Simulation summary

HfPdGa2 in No. 123 by DFT-r2SCAN => occupation n_5d per Hf atom 3.2, centre of gravity of the occupied Hf 5d states with respect to the Fermi energy -2.63 eV, occupation n_4d per Pd atom 9.2, centre of gravity of the occupied Pd 4d states with respect to the Fermi energy -3.52 eV, occupation n_4s per Ga atom 1.1, centre of gravity of the occupied Ga 4s states with respect to the Fermi energy -6.68 eV
InSbSeS2 in No. 11 by r2SCAN+rVV10 => occupation n_4p per Se atom 4.5, centre of gravity of the occupied Se 4p states with respect to the top of the valence band -1.79 eV, occupation n_3p per S atom 4.6, centre of gravity of the occupied S 3p states with respect to the top of the valence band -2.82 eV
Ce2SbO2 in No. 139 by DFT-r2SCAN => occupation n_5p per Sb atom 3.8, centre of gravity of the occupied Sb 5p states with respect to the Fermi energy -1.68 eV, occupation n_2p per O atom 4.6, centre of gravity of the occupied O 2p states with respect to the Fermi energy -4.70 eV
ordered K0.5Li0.5NH2SO3 in No. 4 by DFT-r2SCAN => occupation n_3p per K atom 6.0, centre of gravity of the occupied K 3p states with respect to the top of the valence band -10.76 eV, occupation n_2p per N atom 4.3, centre of gravity of the occupied N 2p states with respect to the top of the valence band -4.08 eV, occupation n_1s per H atom 0.5, centre of gravity of the occupied H 1s states with respect to the top of the valence band -6.78 eV